Within SevenNet-l3i5 (machine-learned potential), B1 zinc(II) oxide(110) surface (7.7 Å film) is found to have a surface energy per unit area of 1.41 J/m^2. Within DFT (LDA), L12 PtCu3(111) surface (8.6 Å film) (remark: doubtful: it includes the strain energy of another functional's geometry) is found to have a surface energy per unit area of 2.16 J/m^2. ordered Ga0.5Al0.5As0.5Sb0.5(11-20) surface (P3m1, No. 156) (8.5 Å film) was studied in r2SCAN+D3(BJ) (remark: doubtful: it includes the strain energy of another functional's geometry), where its surface energy per unit area equals 0.63 J/m^2. ordered Ge0.5Si0.5O2(110) surface (C222_1, No. 20) (15.0 Å film) was studied in DFT-PBEsol, where its surface energy per unit area equals 0.97 J/m^2. PdPtSi2(010) surface (Pmc2_1, No. 26) (6.0 Å film) was studied in PET-OMat-S (machine-learned potential), where its surface energy per unit area equals 1.73 J/m^2. CoPtFe2(110) surface (Pmmm, No. 47) (4.2 Å film) was studied in DFT-PBEsol, where its surface energy per unit area equals 2.12 J/m^2. The (10-10) surface of NiAs-type PtSb (P63/mmc) (7.3 Å film) was studied in PET-OMAD-S (machine-learned potential), where its surface energy per unit area equals 0.67 J/m^2. vacancy-ordered double perovskite cesium hexaiodotellurate(111) surface (20.1 Å film) was studied in DFT-r2SCAN (remark: doubtful: it includes the strain energy of another functional's geometry), where its surface energy per unit area equals 0.06 J/m^2. AgTi2(110) surface (I4/mmm, No. 139) (8.1 Å film) was studied in PET-OMAD-S (machine-learned potential), where its surface energy per unit area equals 1.85 J/m^2. PtHfSi2(010) surface (Pmc2_1, No. 26) (20.4 Å film) was studied in MACE-MPA-0 (machine-learned potential), where its surface energy per unit area equals 2.27 J/m^2. Within MS2, TeSe(110) surface (P4/mmm, No. 123) (11.6 Å film) (remark: doubtful: it includes the strain energy of another functional's geometry) is found to have a surface energy per unit area of 0.14 J/m^2. Within WC, rutile germania(100) surface (P4_2/mnm, No. 136) (11.2 Å film) (remark: doubtful: it includes the strain energy of another functional's geometry) is found to have a surface energy per unit area of 1.02 J/m^2. The (010) surface of MgFeF4 (Cmmm) (13.7 Å film) was studied in MACE-MPA-0 (machine-learned potential), where its surface energy per unit area equals 0.56 J/m^2. Within DFT-PBE, ordered Mg0.5Zn0.5O(11-20) surface (R3m, No. 160) (9.8 Å film) is found to have a surface energy per unit area of 1.10 J/m^2. Within DFT-PBEsol, the (110) surface of Li3Ag (Fm-3m) (4.5 Å film) is found to have a surface energy per unit area of 0.61 J/m^2. CuScTe2(11-20) surface (P3m1, No. 156) (4.2 Å film) was studied in DFT-r2SCAN, where its surface energy per unit area equals 0.35 J/m^2. Within DFT-PBEsol, the (10-10) facet of ditantalum nitride (Ta2N) (P-3m1, No. 164) (13.4 Å film) (remark: doubtful: it includes the strain energy of another functional's geometry) is found to have a surface energy per unit area of 3.33 J/m^2. Within EAM (force field), L10 FeNi(110) surface (5.2 Å film) is found to have a surface energy per unit area of 1.90 J/m^2. zircon-type yttrium arsenate(110) surface (I4_1/amd, No. 141) (10.0 Å film) was studied in DFT (LDA) (remark: doubtful: it includes the strain energy of another functional's geometry), where its surface energy per unit area equals 1.08 J/m^2. Within DFT-PBE, GeZrO4(100) surface (Cmmm, No. 65) (13.1 Å film) (remark: doubtful: it includes the strain energy of another functional's geometry) is found to have a surface energy per unit area of 0.68 J/m^2. YLa3O6(11-20) surface (P3m1, No. 156) (3.8 Å film) was studied in DFT-PBE (remark: doubtful: it includes the strain energy of another functional's geometry), where its surface energy per unit area equals 0.87 J/m^2. In2Cd(001) surface (C2/m, No. 12) (22.8 Å film) was studied in PET-OMAD-S (machine-learned potential) (remark: doubtful), where its surface energy per unit area equals 0.36 J/m^2. The (010) surface of LaSbO4 (Pbcn) (12.9 Å film) was studied in DFT-r2SCAN, where its surface energy per unit area equals 1.04 J/m^2. Within DFT-PBE, ordered Sc0.5In0.5N(010) surface (C2/m, No. 12) (4.9 Å film) is found to have a surface energy per unit area of 2.14 J/m^2.